1. Li8PbO6 (R-3), at 2.5 GPa: GGA-PBEsol electron effective mass m* 0.70 m_e
2. SnZrHfO6 (P3m1), at a pressure of 7.5 GPa: GGA-PBE electron effective mass m* 0.73 m_e